Calculated properties

Crystal & Space group & Functional & Single-crystal elastic constant C44 [GPa] & ν_H & Longitudinal sound velocity v_l (polycrystalline) [km s⁻¹] & Polycrystalline transverse sound velocity [km s⁻¹] & Debye temperature Θ_D from the average sound velocity [K] \\
\hline
Zr3IrCoNiAl3 & P-6, no. 174 & SevenNet-0 (machine-learned potential) & 32.23 & 0.439 & 4.537 & 1.500 & 199.2 \\
CdMg5S5Se & P3m1 & PET-OMAD-S (machine-learned potential) & 13.89 & 0.372 & 5.156 & 2.325 & 272.6 \\